Relaxed structures from a DFT study of Sc at the Σ9 (221)[1-10] symmetric tilt grain boundary in bcc Mo

They can include metastable forms and reference structures, such as a clean host or a free molecule. Learned potentials proposed many of the starting structures, and made any amorphous part.

A periodic cell (Mo143Sc), relaxed in r2SCAN with the first 21 atoms held:
144
Lattice="6.6838 6.6838 0 -6.6838 6.6838 0 0 0 25.7116" pbc="T T T"
Mo -2.228 5.874 0.525
Mo 2.228 5.874 0.525
Mo 0 12.558 0.525
Mo 0 4.36 0.55
Mo -2.228 11.044 0.55
Mo 2.228 11.044 0.55
Mo -2.228 2.847 0.97
Mo 2.228 2.847 0.97
Mo 0 9.531 0.97
Mo 0 1.44 1.784
Mo -2.228 8.124 1.784
Mo 2.228 8.124 1.784
Mo -2.228 5.255 23.908
Mo 2.228 5.255 23.908
Mo 0 11.939 23.908
Mo -4.456 6.87 24.622
Mo 0 6.87 24.622
Mo 4.456 6.87 24.622
Mo 0 1.664 24.924
Mo -2.228 8.348 24.924
Mo 2.228 8.348 24.924
Mo -4.455 6.617 2.277
Mo 0 6.617 2.277
Mo 4.455 6.618 2.276
Mo -2.228 5.055 2.837
Mo 2.227 5.055 2.836
Mo 0 11.739 2.837
Mo 0 3.608 3.247
Mo -2.227 10.291 3.246
Mo 2.228 10.291 3.247
Mo -4.456 8.812 3.801
Mo 0 8.813 3.802
Mo 4.456 8.813 3.802
Mo -0.002 0.661 4.362
Mo -2.228 7.345 4.363
Mo 2.227 7.345 4.363
Mo -4.456 5.843 4.87
Mo 0 5.844 4.871
Mo 4.456 5.844 4.871
Mo -2.229 4.353 5.389
Mo 2.228 4.355 5.385
Mo 0 11.037 5.389
Mo -0.001 2.871 5.913
Mo -2.227 9.555 5.913
Mo 2.228 9.556 5.915
Mo -4.457 8.074 6.435
Mo 0.002 8.075 6.437
Mo 4.452 8.075 6.437
Mo -2.227 6.583 6.967
Mo 2.228 6.585 6.968
Mo -0.001 13.267 6.967
Mo -4.455 5.101 7.498
Mo 0.001 5.101 7.491
Mo 4.456 5.102 7.491
Mo -2.229 3.61 8.011
Mo 2.228 3.613 8
Mo 0 10.294 8.011
Mo -0.004 2.135 8.528
Mo -2.225 8.819 8.528
Mo 2.228 8.823 8.542
Mo -4.456 7.329 9.052
Mo 0.002 7.329 9.064
Mo 4.454 7.329 9.065
Mo -2.223 5.844 9.579
Mo 2.228 5.843 9.582
Mo -0.005 12.527 9.579
Mo 0.01 4.366 10.128
Mo -2.238 11.049 10.128
Mo 2.228 11.069 10.129
Mo 2.227 2.886 10.632
Mo -2.235 2.893 10.665
Mo 0.006 9.577 10.664
Mo 0 1.461 11.041
Mo -2.226 8.144 11.041
Mo 2.228 8.132 11.069
Mo 0 6.526 11.712
Mo 4.456 6.527 11.712
Mo -4.455 6.559 11.689
Mo 2.228 5.036 12.066
Mo -2.169 5.086 12.078
Mo -0.059 11.771 12.077
Mo 0.013 0.789 13.378
Mo -2.139 2.233 13.399
Mo 2.228 2.305 13.405
Mo 2.228 7.416 13.397
Mo -2.241 7.473 13.378
Mo -0.091 8.916 13.397
Sc 2.227 10.489 13.427
Mo 0.018 3.797 13.848
Mo -2.248 10.482 13.85
Mo -2.177 5.218 14.673
Mo 2.227 5.184 14.665
Mo -0.053 11.902 14.671
Mo -4.457 6.707 15.139
Mo -0.008 6.713 15.14
Mo 4.462 6.712 15.141
Mo 0.014 1.603 15.711
Mo -2.245 8.287 15.712
Mo 2.227 8.282 15.698
Mo -2.239 3.049 16.108
Mo 2.227 3.046 16.132
Mo 0.01 9.732 16.107
Mo -4.457 4.541 16.662
Mo 0.01 4.532 16.683
Mo 4.444 4.532 16.683
Mo -2.225 6.004 17.233
Mo 2.226 6.016 17.222
Mo -0.006 12.688 17.233
Mo -4.457 7.511 17.745
Mo -0.008 7.511 17.74
Mo 4.461 7.511 17.74
Mo -0.004 2.318 18.255
Mo -2.227 9.002 18.255
Mo 2.226 9.002 18.252
Mo -2.226 3.804 18.78
Mo 2.227 3.804 18.795
Mo -0.003 10.488 18.78
Mo -4.457 5.288 19.295
Mo 0.003 5.291 19.305
Mo 4.45 5.291 19.304
Mo 0 0.098 19.84
Mo -2.229 6.782 19.84
Mo 2.227 6.787 19.838
Mo -4.456 8.267 20.359
Mo 0 8.269 20.36
Mo 4.456 8.269 20.359
Mo -0.004 3.08 20.879
Mo -2.226 9.764 20.88
Mo 2.227 9.766 20.873
Mo -2.231 4.558 21.39
Mo 2.227 4.557 21.395
Mo 0.001 11.242 21.39
Mo -4.457 6.059 21.942
Mo -0.001 6.061 21.941
Mo 4.455 6.061 21.941
Mo -0.001 0.855 22.449
Mo -2.229 7.539 22.449
Mo 2.228 7.539 22.448
Mo -2.23 2.337 23.017
Mo 2.227 2.337 23.017
Mo 0.001 9.021 23.018
Mo -0.003 3.824 23.498
Mo -2.228 10.507 23.497
Mo 2.227 10.508 23.497

A periodic cell (Mo143Sc), relaxed in r2SCAN with the first 21 atoms held:
144
Lattice="6.6838 6.6838 0 -6.6838 6.6838 0 0 0 25.7116" pbc="T T T"
Mo -2.228 5.874 0.525
Mo 2.228 5.874 0.525
Mo 0 12.558 0.525
Mo 0 4.36 0.55
Mo -2.228 11.044 0.55
Mo 2.228 11.044 0.55
Mo -2.228 2.847 0.97
Mo 2.228 2.847 0.97
Mo 0 9.531 0.97
Mo 0 1.44 1.784
Mo -2.228 8.124 1.784
Mo 2.228 8.124 1.784
Mo -2.228 5.255 23.908
Mo 2.228 5.255 23.908
Mo 0 11.939 23.908
Mo -4.456 6.87 24.622
Mo 0 6.87 24.622
Mo 4.456 6.87 24.622
Mo 0 1.664 24.924
Mo -2.228 8.348 24.924
Mo 2.228 8.348 24.924
Mo -4.456 6.605 2.275
Mo 0 6.607 2.276
Mo 4.457 6.606 2.277
Mo -2.229 5.038 2.834
Mo 2.228 5.039 2.834
Mo 0.001 11.722 2.834
Mo 0 3.592 3.251
Mo -2.227 10.276 3.251
Mo 2.228 10.275 3.25
Mo -4.455 8.79 3.801
Mo 0 8.791 3.804
Mo 4.456 8.791 3.804
Mo 0.001 0.636 4.367
Mo -2.229 7.319 4.367
Mo 2.227 7.32 4.364
Mo -4.455 5.816 4.878
Mo -0.001 5.813 4.87
Mo 4.457 5.813 4.87
Mo -2.228 4.323 5.386
Mo 2.228 4.322 5.386
Mo 0 11.007 5.387
Mo 0.003 2.833 5.916
Mo -2.231 9.517 5.916
Mo 2.228 9.524 5.919
Mo -4.456 8.033 6.445
Mo 0.002 8.039 6.438
Mo 4.453 8.038 6.439
Mo -2.224 6.537 6.975
Mo 2.228 6.538 6.966
Mo -0.002 13.22 6.975
Mo -4.455 5.055 7.494
Mo 0.002 5.059 7.491
Mo 4.457 5.059 7.491
Mo -2.216 3.561 8.01
Mo 2.228 3.565 8.011
Mo -0.01 10.245 8.009
Mo 0.003 2.086 8.522
Mo -2.23 8.769 8.522
Mo 2.228 8.782 8.535
Mo -4.456 7.278 9.061
Mo 0.005 7.268 9.073
Mo 4.452 7.268 9.073
Mo -2.246 5.79 9.599
Mo 2.229 5.799 9.584
Mo 0.018 12.474 9.598
Mo 0.03 4.305 10.135
Mo 2.228 10.949 10.132
Mo -2.256 10.989 10.135
Mo -2.222 2.812 10.618
Mo 2.228 2.82 10.641
Mo -0.005 9.496 10.617
Mo -0.011 1.405 11.029
Mo -2.214 8.088 11.029
Mo 2.23 8.09 11.058
Mo 0.01 6.476 11.765
Mo 4.449 6.475 11.765
Sc -4.455 6.408 12.016
Mo -2.082 4.936 12.067
Mo 2.229 5.017 12.069
Mo -0.142 11.619 12.066
Mo -0.04 0.871 13.373
Mo -2.231 2.335 13.423
Mo 2.227 2.396 13.448
Mo 2.229 7.481 13.39
Mo -2.188 7.555 13.373
Mo 0.002 9.018 13.423
Mo 0.009 3.874 13.846
Mo -2.239 10.559 13.844
Mo 2.228 10.506 13.873
Mo -2.263 5.285 14.624
Mo 0.032 11.969 14.623
Mo 2.227 5.268 14.656
Mo 0.002 6.764 15.141
Mo 4.453 6.764 15.143
Mo -4.456 6.81 15.169
Mo -0.004 1.659 15.704
Mo -2.226 8.343 15.705
Mo 2.227 8.349 15.691
Mo -2.225 3.108 16.11
Mo 2.228 3.113 16.121
Mo -0.005 9.792 16.11
Mo -4.457 4.589 16.675
Mo -0.009 4.59 16.669
Mo 4.463 4.59 16.669
Mo -2.227 6.055 17.226
Mo 2.226 6.059 17.236
Mo -0.004 12.739 17.225
Mo -4.457 7.558 17.738
Mo 0.001 7.558 17.738
Mo 4.453 7.558 17.738
Mo 2.226 9.049 18.248
Mo -0.002 2.364 18.254
Mo -2.229 9.048 18.254
Mo -2.23 3.848 18.784
Mo 2.227 3.849 18.78
Mo 0 10.532 18.783
Mo -4.457 5.329 19.302
Mo -0.003 5.328 19.304
Mo 4.456 5.328 19.304
Mo -0.002 0.135 19.837
Mo -2.228 6.82 19.838
Mo 2.227 6.82 19.839
Mo -4.456 8.3 20.364
Mo 0.001 8.3 20.359
Mo 4.455 8.3 20.359
Mo -0.001 3.108 20.878
Mo -2.23 9.792 20.877
Mo 2.227 9.791 20.877
Mo -2.23 4.582 21.393
Mo 2.227 4.583 21.392
Mo 0 11.265 21.393
Mo -4.457 6.079 21.94
Mo -0.001 6.08 21.94
Mo 4.455 6.079 21.94
Mo -0.002 0.871 22.452
Mo -2.228 7.555 22.452
Mo 2.227 7.555 22.451
Mo -2.229 2.349 23.015
Mo 2.227 2.35 23.016
Mo 0 9.033 23.015
Mo 0 3.833 23.497
Mo -2.229 10.516 23.497
Mo 2.226 10.516 23.498

A periodic cell (Mo143Sc), relaxed in r2SCAN with the first 21 atoms held:
144
Lattice="6.6838 6.6838 0 -6.6838 6.6838 0 0 0 25.7116" pbc="T T T"
Mo -2.228 5.874 0.525
Mo 2.228 5.874 0.525
Mo 0 12.558 0.525
Mo 0 4.36 0.55
Mo -2.228 11.044 0.55
Mo 2.228 11.044 0.55
Mo -2.228 2.847 0.97
Mo 2.228 2.847 0.97
Mo 0 9.531 0.97
Mo 0 1.44 1.784
Mo -2.228 8.124 1.784
Mo 2.228 8.124 1.784
Mo -2.228 5.255 23.908
Mo 2.228 5.255 23.908
Mo 0 11.939 23.908
Mo -4.456 6.87 24.622
Mo 0 6.87 24.622
Mo 4.456 6.87 24.622
Mo 0 1.664 24.924
Mo -2.228 8.348 24.924
Mo 2.228 8.348 24.924
Mo -4.456 6.614 2.275
Mo 0 6.613 2.278
Mo 4.456 6.614 2.275
Mo -2.228 5.049 2.837
Mo 2.228 5.05 2.837
Mo 0 11.734 2.838
Mo 0 3.602 3.247
Mo -2.228 10.286 3.247
Mo 2.228 10.286 3.248
Mo -4.456 8.806 3.802
Mo 0 8.806 3.801
Mo 4.456 8.806 3.802
Mo -0.001 0.653 4.363
Mo -2.229 7.336 4.364
Mo 2.228 7.336 4.364
Mo -4.455 5.835 4.873
Mo 0 5.835 4.871
Mo 4.456 5.835 4.872
Mo -2.229 4.342 5.387
Mo 2.228 4.342 5.387
Mo -0.001 11.029 5.386
Mo 0 2.86 5.916
Mo -2.228 9.545 5.913
Mo 2.228 9.546 5.913
Mo -4.457 8.062 6.436
Mo -0.001 8.063 6.433
Mo 4.456 8.061 6.437
Mo -2.227 6.571 6.969
Mo 2.228 6.571 6.969
Mo 0 13.255 6.972
Mo -4.455 5.089 7.493
Mo 0.001 5.088 7.492
Mo 4.457 5.089 7.493
Mo -2.228 3.595 8.008
Mo 2.229 3.595 8.008
Mo 0 10.282 8.007
Mo 0.001 2.119 8.528
Mo -2.231 8.806 8.525
Mo 2.232 8.806 8.526
Mo -4.454 7.305 9.072
Mo 0 7.314 9.063
Mo 4.455 7.305 9.072
Mo -2.231 5.827 9.584
Mo 2.232 5.827 9.584
Mo 0 12.514 9.584
Mo 0 4.342 10.126
Mo -2.234 11.039 10.15
Mo 2.235 11.039 10.151
Mo -2.22 2.871 10.641
Mo 2.22 2.871 10.642
Mo 0 9.557 10.616
Mo 0.001 1.427 11.04
Mo -2.231 8.133 11.041
Mo 2.234 8.133 11.041
Mo 0.001 6.563 11.698
Mo -4.449 6.488 11.756
Mo 4.452 6.488 11.755
Mo -2.183 5.066 12.065
Mo 2.184 5.066 12.065
Mo 0.001 11.7 12.07
Mo 0.001 0.788 13.372
Mo -2.215 2.311 13.389
Mo 2.214 2.311 13.388
Mo -2.258 7.529 13.377
Mo 2.259 7.527 13.378
Mo 0 9.047 13.357
Mo -0.002 3.793 13.835
Mo -2.243 10.541 13.816
Mo 2.238 10.54 13.818
Mo -2.323 5.192 14.634
Mo 2.32 5.191 14.634
Mo -0.002 11.922 14.658
Sc -0.001 6.685 14.978
Mo -4.468 6.744 15.155
Mo 4.467 6.744 15.156
Mo -0.001 1.615 15.688
Mo -2.257 8.307 15.707
Mo 2.255 8.308 15.706
Mo -2.245 3.057 16.12
Mo 2.243 3.057 16.12
Mo -0.001 9.742 16.098
Mo -4.477 4.547 16.687
Mo -0.001 4.505 16.685
Mo 4.474 4.547 16.688
Mo -2.21 6.019 17.221
Mo 2.205 6.02 17.22
Mo -0.002 12.71 17.237
Mo -4.465 7.523 17.746
Mo 4.463 7.523 17.747
Mo -0.001 7.532 17.756
Mo -0.001 2.346 18.24
Mo -2.228 9.016 18.254
Mo 2.225 9.016 18.255
Mo -2.239 3.815 18.785
Mo 2.236 3.814 18.786
Mo -0.001 10.504 18.788
Mo -4.456 5.301 19.304
Mo -0.002 5.3 19.308
Mo 4.452 5.301 19.304
Mo -0.001 0.106 19.849
Mo -2.235 6.79 19.84
Mo 2.233 6.789 19.84
Mo 0 8.274 20.346
Mo -4.461 8.279 20.356
Mo 4.46 8.279 20.356
Mo -0.001 3.091 20.876
Mo -2.226 9.769 20.878
Mo 2.224 9.769 20.878
Mo -2.229 4.564 21.392
Mo 2.227 4.564 21.391
Mo -0.001 11.244 21.391
Mo -4.455 6.063 21.946
Mo -0.001 6.067 21.936
Mo 4.454 6.062 21.946
Mo -2.228 7.544 22.444
Mo 2.226 7.544 22.444
Mo 0 0.859 22.451
Mo -2.229 2.339 23.018
Mo 2.228 2.34 23.018
Mo -0.001 9.024 23.027
Mo -0.001 3.827 23.497
Mo -2.23 10.51 23.496
Mo 2.227 10.51 23.496

A periodic cell (Mo143Sc), relaxed in r2SCAN with the first 21 atoms held:
144
Lattice="6.6838 6.6838 0 -6.6838 6.6838 0 0 0 25.7116" pbc="T T T"
Mo -2.228 5.874 0.525
Mo 2.228 5.874 0.525
Mo 0 12.558 0.525
Mo 0 4.36 0.55
Mo -2.228 11.044 0.55
Mo 2.228 11.044 0.55
Mo -2.228 2.847 0.97
Mo 2.228 2.847 0.97
Mo 0 9.531 0.97
Mo 0 1.44 1.784
Mo -2.228 8.124 1.784
Mo 2.228 8.124 1.784
Mo -2.228 5.255 23.908
Mo 2.228 5.255 23.908
Mo 0 11.939 23.908
Mo -4.456 6.87 24.622
Mo 0 6.87 24.622
Mo 4.456 6.87 24.622
Mo 0 1.664 24.924
Mo -2.228 8.348 24.924
Mo 2.228 8.348 24.924
Mo -4.455 6.606 2.268
Mo 0 6.609 2.276
Mo 4.455 6.607 2.268
Mo -2.229 5.04 2.837
Mo 2.229 5.039 2.837
Mo 0 11.723 2.841
Mo 0 3.594 3.252
Mo -2.225 10.276 3.251
Mo 2.226 10.276 3.25
Mo -4.46 8.792 3.809
Mo 0.001 8.789 3.819
Mo 4.462 8.792 3.81
Mo -0.001 0.632 4.359
Mo -2.236 7.319 4.358
Mo 2.235 7.319 4.359
Mo -4.454 5.815 4.878
Mo 0 5.815 4.872
Mo 4.455 5.815 4.878
Mo -2.239 4.323 5.381
Mo 2.239 4.323 5.381
Mo 0 11.013 5.383
Mo 0.001 2.851 5.934
Mo -2.229 9.521 5.917
Mo 2.23 9.522 5.917
Mo -4.463 8.04 6.436
Mo 4.463 8.04 6.436
Mo 0 8.052 6.409
Mo -2.221 6.538 6.989
Mo 2.221 6.538 6.989
Mo 0.001 13.229 6.974
Mo 0.001 5.016 7.464
Mo -4.464 5.066 7.488
Mo 4.466 5.066 7.488
Mo -2.238 3.555 8.023
Mo 2.239 3.556 8.022
Mo 0.001 10.244 8.026
Mo 0.001 2.081 8.539
Mo -2.266 8.795 8.524
Mo 2.267 8.795 8.524
Mo -4.462 7.268 9.085
Mo 4.464 7.268 9.084
Sc 0 7.25 9.152
Mo -2.274 5.762 9.613
Mo 2.275 5.762 9.612
Mo 0 12.49 9.595
Mo 0.001 4.296 10.178
Mo -2.232 11.012 10.167
Mo 2.234 11.011 10.167
Mo -2.22 2.81 10.645
Mo 2.221 2.81 10.644
Mo 0 9.545 10.684
Mo -2.23 8.1 11.03
Mo 2.232 8.099 11.03
Mo 0.001 1.403 11.055
Mo -4.464 6.474 11.815
Mo 4.466 6.474 11.814
Mo 0 6.356 12.023
Mo -2.248 4.968 12.075
Mo 2.251 4.968 12.075
Mo 0.002 11.696 12.073
Mo 0.001 0.836 13.396
Mo -2.226 2.341 13.426
Mo 2.226 2.342 13.426
Mo -2.225 7.525 13.365
Mo 2.227 7.524 13.366
Mo 0 9.041 13.438
Mo -0.001 3.863 13.833
Mo -2.221 10.54 13.819
Mo 2.219 10.54 13.82
Mo -2.221 5.282 14.629
Mo 2.219 5.282 14.629
Mo -0.001 11.956 14.644
Mo -4.453 6.772 15.14
Mo 4.453 6.771 15.14
Mo 0 6.778 15.153
Mo -0.001 1.651 15.706
Mo -2.231 8.338 15.691
Mo 2.229 8.338 15.691
Mo -2.228 3.107 16.104
Mo 2.228 3.107 16.104
Mo 0 9.789 16.111
Mo -4.453 4.583 16.664
Mo -0.001 4.584 16.67
Mo 4.452 4.584 16.664
Mo -2.229 6.054 17.225
Mo 2.226 6.054 17.226
Mo -0.001 12.737 17.229
Mo -4.454 7.554 17.736
Mo -0.001 7.557 17.736
Mo 4.453 7.554 17.736
Mo -0.001 2.361 18.251
Mo -2.23 9.045 18.251
Mo 2.227 9.045 18.251
Mo -2.228 3.843 18.779
Mo 2.227 3.843 18.78
Mo -0.001 10.529 18.779
Mo -4.457 5.326 19.3
Mo -0.002 5.325 19.301
Mo 4.454 5.326 19.3
Mo -0.001 0.133 19.835
Mo -2.229 6.816 19.835
Mo 2.227 6.816 19.835
Mo -4.456 8.297 20.359
Mo 0 8.297 20.359
Mo 4.456 8.297 20.358
Mo -0.001 3.106 20.875
Mo -2.229 9.79 20.874
Mo 2.227 9.79 20.874
Mo -2.229 4.58 21.39
Mo 2.227 4.58 21.39
Mo -0.001 11.264 21.39
Mo -4.457 6.077 21.938
Mo -0.001 6.077 21.94
Mo 4.455 6.077 21.938
Mo -0.001 0.869 22.45
Mo -2.229 7.554 22.451
Mo 2.227 7.554 22.45
Mo -2.229 2.349 23.012
Mo 2.227 2.348 23.011
Mo -0.001 9.033 23.011
Mo -0.001 3.831 23.495
Mo -2.229 10.515 23.494
Mo 2.226 10.515 23.495

A periodic cell (Mo143Sc), relaxed in r2SCAN with the first 21 atoms held:
144
Lattice="6.6838 6.6838 0 -6.6838 6.6838 0 0 0 25.7116" pbc="T T T"
Mo -2.228 5.874 0.525
Mo 2.228 5.874 0.525
Mo 0 12.558 0.525
Mo 0 4.36 0.55
Mo -2.228 11.044 0.55
Mo 2.228 11.044 0.55
Mo -2.228 2.847 0.97
Mo 2.228 2.847 0.97
Mo 0 9.531 0.97
Mo 0 1.44 1.784
Mo -2.228 8.124 1.784
Mo 2.228 8.124 1.784
Mo -2.228 5.255 23.908
Mo 2.228 5.255 23.908
Mo 0 11.939 23.908
Mo -4.456 6.87 24.622
Mo 0 6.87 24.622
Mo 4.456 6.87 24.622
Mo 0 1.664 24.924
Mo -2.228 8.348 24.924
Mo 2.228 8.348 24.924
Mo -4.455 6.609 2.273
Mo 0.001 6.609 2.275
Mo 4.456 6.609 2.274
Mo -2.228 5.044 2.835
Mo 2.228 5.044 2.836
Mo 0 11.727 2.836
Mo 0 3.597 3.248
Mo -2.228 10.281 3.247
Mo 2.229 10.281 3.247
Mo -4.456 8.798 3.802
Mo 0 8.798 3.802
Mo 4.457 8.798 3.802
Mo 0 0.643 4.363
Mo -2.229 7.327 4.363
Mo 2.228 7.327 4.363
Mo -4.455 5.824 4.872
Mo 0 5.824 4.872
Mo 4.456 5.824 4.871
Mo -2.228 4.332 5.386
Mo 2.228 4.331 5.385
Mo 0 11.016 5.385
Mo 0.001 2.847 5.914
Mo -2.228 9.531 5.914
Mo 2.229 9.531 5.914
Mo -4.457 8.048 6.434
Mo 0 8.048 6.434
Mo 4.456 8.048 6.435
Mo -2.227 6.555 6.971
Mo 2.228 6.555 6.97
Mo 0.001 13.239 6.97
Mo -4.454 5.073 7.491
Mo 0.001 5.073 7.492
Mo 4.457 5.073 7.491
Mo -2.226 3.578 8.009
Mo 2.228 3.579 8.009
Mo 0 10.262 8.005
Mo 0.001 2.103 8.523
Mo -2.229 8.786 8.521
Mo 2.231 8.786 8.521
Mo -4.455 7.287 9.07
Mo 0.001 7.284 9.072
Mo 4.457 7.286 9.07
Mo -2.23 5.811 9.585
Mo 2.231 5.811 9.585
Mo 0.001 12.494 9.58
Mo -2.227 11.013 10.148
Mo 2.229 11.013 10.146
Mo 0.001 4.33 10.152
Mo -2.226 2.845 10.628
Mo 2.227 2.846 10.628
Mo 0.001 9.523 10.609
Mo 0.002 1.419 11.031
Mo -2.23 8.101 11.038
Mo 2.234 8.101 11.038
Mo -4.463 6.485 11.767
Mo 0.001 6.475 11.759
Mo 4.466 6.485 11.767
Mo 0.002 11.689 12.046
Mo -2.233 5.016 12.059
Mo 2.235 5.017 12.059
Mo 0 9.009 13.33
Mo 0 0.825 13.37
Mo -2.228 2.326 13.395
Mo 2.227 2.326 13.395
Mo -2.216 7.508 13.369
Mo 2.217 7.507 13.369
Mo -0.002 3.846 13.824
Mo -2.224 10.537 13.848
Mo 2.22 10.537 13.851
Mo -2.215 5.241 14.623
Mo 2.211 5.241 14.623
Mo -0.002 11.982 14.599
Mo -4.44 6.779 15.133
Mo -0.001 6.751 15.146
Mo 4.437 6.778 15.133
Mo -0.002 1.646 15.693
Mo -2.283 8.291 15.691
Mo 2.279 8.292 15.69
Mo -2.221 3.09 16.11
Mo 2.218 3.09 16.11
Sc -0.001 9.77 16.083
Mo -4.411 4.599 16.672
Mo -0.002 4.563 16.66
Mo 4.408 4.599 16.672
Mo -2.242 6.03 17.226
Mo 2.237 6.029 17.226
Mo -0.002 12.722 17.212
Mo -4.47 7.549 17.75
Mo -0.001 7.506 17.764
Mo 4.467 7.549 17.75
Mo -2.23 9.029 18.243
Mo 2.226 9.029 18.243
Mo -0.002 2.351 18.254
Mo -2.22 3.835 18.786
Mo 2.217 3.835 18.786
Mo -0.001 10.528 18.82
Mo -4.458 5.315 19.304
Mo -0.002 5.324 19.293
Mo 4.454 5.315 19.304
Mo -0.001 0.129 19.845
Mo -2.24 6.806 19.845
Mo 2.237 6.805 19.845
Mo -4.457 8.288 20.359
Mo 0 8.287 20.363
Mo 4.456 8.288 20.359
Mo -0.001 3.096 20.884
Mo -2.239 9.78 20.882
Mo 2.236 9.78 20.882
Mo -2.225 4.574 21.388
Mo 2.222 4.574 21.389
Mo -0.002 11.254 21.38
Mo -4.459 6.071 21.941
Mo -0.001 6.073 21.94
Mo 4.457 6.071 21.94
Mo -0.002 0.865 22.446
Mo -2.23 7.549 22.45
Mo 2.228 7.549 22.45
Mo -2.228 2.343 23.024
Mo 2.227 2.343 23.025
Mo -0.001 9.029 23.013
Mo -0.002 3.829 23.499
Mo -2.227 10.514 23.492
Mo 2.225 10.514 23.492

A periodic cell (Mo143Sc), relaxed in r2SCAN with the first 21 atoms held:
144
Lattice="6.6838 6.6838 0 -6.6838 6.6838 0 0 0 25.7116" pbc="T T T"
Mo -2.228 5.874 0.525
Mo 2.228 5.874 0.525
Mo 0 12.558 0.525
Mo 0 4.36 0.55
Mo -2.228 11.044 0.55
Mo 2.228 11.044 0.55
Mo -2.228 2.847 0.97
Mo 2.228 2.847 0.97
Mo 0 9.531 0.97
Mo 0 1.44 1.784
Mo -2.228 8.124 1.784
Mo 2.228 8.124 1.784
Mo -2.228 5.255 23.908
Mo 2.228 5.255 23.908
Mo 0 11.939 23.908
Mo -4.456 6.87 24.622
Mo 0 6.87 24.622
Mo 4.456 6.87 24.622
Mo 0 1.664 24.924
Mo -2.228 8.348 24.924
Mo 2.228 8.348 24.924
Mo -4.456 6.612 2.279
Mo 0 6.613 2.279
Mo 4.456 6.612 2.279
Mo -2.228 5.047 2.837
Mo 2.228 5.047 2.837
Mo 0 11.732 2.837
Mo 2.229 10.283 3.25
Mo 0 3.599 3.251
Mo -2.227 10.283 3.25
Mo -4.456 8.801 3.805
Mo 0.001 8.802 3.805
Mo 4.456 8.802 3.805
Mo -0.001 0.648 4.367
Mo -2.228 7.332 4.367
Mo 2.228 7.332 4.367
Mo -4.456 5.829 4.876
Mo 0.001 5.829 4.875
Mo 4.456 5.829 4.875
Mo -2.229 4.337 5.39
Mo 2.228 4.338 5.388
Mo 0 11.02 5.39
Mo 0 2.854 5.918
Mo -2.227 9.538 5.918
Mo 2.229 9.537 5.919
Mo -4.456 8.056 6.44
Mo 0 8.055 6.44
Mo 4.455 8.056 6.44
Mo -2.227 6.563 6.974
Mo 2.229 6.562 6.975
Mo 0 13.246 6.974
Mo -4.455 5.082 7.498
Mo 0.001 5.08 7.496
Mo 4.458 5.081 7.496
Mo -2.229 3.588 8.016
Mo 2.228 3.584 8.013
Mo 0.002 10.272 8.016
Mo -0.002 2.111 8.532
Mo -2.225 8.795 8.532
Mo 2.229 8.797 8.534
Mo -4.455 7.293 9.076
Mo 0.003 7.298 9.078
Mo 4.455 7.298 9.079
Mo -2.225 5.82 9.59
Mo 2.229 5.817 9.586
Mo -0.001 12.503 9.59
Mo 0.004 4.336 10.148
Mo -2.231 11.02 10.148
Mo 2.229 11.023 10.165
Mo -2.23 2.858 10.645
Mo 2.228 2.854 10.631
Mo 0.003 9.542 10.645
Mo 0.004 1.433 11.046
Mo -2.228 8.117 11.046
Mo 2.23 8.111 11.055
Mo -4.455 6.505 11.758
Mo 0.007 6.494 11.753
Mo 4.45 6.494 11.754
Mo -2.211 5.029 12.065
Mo 2.23 5.017 12.06
Mo -0.014 11.714 12.065
Mo -0.028 0.793 13.372
Mo -2.226 2.315 13.392
Mo 2.227 2.304 13.414
Mo -2.202 7.476 13.372
Mo 2.227 7.488 13.38
Mo -0.005 8.998 13.392
Mo 2.225 10.505 13.668
Mo 0.008 3.819 13.79
Mo -2.241 10.502 13.789
Mo -2.238 5.231 14.638
Mo 2.225 5.221 14.627
Mo 0.005 11.915 14.638
Mo 0.009 6.731 15.108
Mo 4.444 6.731 15.108
Mo -4.458 6.804 15.073
Mo -0.012 1.636 15.688
Mo -2.22 8.319 15.688
Mo 2.226 8.3 15.698
Mo -2.185 3.047 16.092
Mo 2.227 3.082 16.106
Mo -0.046 9.73 16.092
Sc -4.458 4.548 16.625
Mo 0.002 4.557 16.656
Mo 4.45 4.557 16.656
Mo 2.225 6.022 17.215
Mo -2.19 6.059 17.227
Mo -0.043 12.742 17.227
Mo -4.457 7.532 17.723
Mo -0.015 7.519 17.731
Mo 4.467 7.518 17.73
Mo 0.007 2.345 18.256
Mo -2.239 9.029 18.256
Mo 2.226 8.985 18.273
Mo -2.234 3.822 18.767
Mo 2.226 3.827 18.775
Mo 0.003 10.506 18.768
Mo -4.458 5.319 19.337
Mo 0.005 5.307 19.303
Mo 4.446 5.307 19.303
Mo -0.002 0.116 19.838
Mo -2.229 6.8 19.839
Mo 2.226 6.805 19.826
Mo -4.456 8.288 20.359
Mo -0.009 8.282 20.359
Mo 4.464 8.282 20.359
Mo -0.003 3.092 20.87
Mo -2.228 9.776 20.871
Mo 2.227 9.774 20.877
Mo -2.222 4.564 21.395
Mo 2.227 4.566 21.394
Mo -0.009 11.248 21.395
Mo -4.457 6.065 21.926
Mo 0.002 6.068 21.936
Mo 4.452 6.068 21.935
Mo 0 0.859 22.447
Mo -2.231 7.543 22.447
Mo 2.227 7.546 22.445
Mo -2.228 2.341 23.014
Mo 2.227 2.339 23.008
Mo -0.002 9.025 23.014
Mo -0.001 3.826 23.499
Mo -2.23 10.51 23.499
Mo 2.226 10.511 23.493
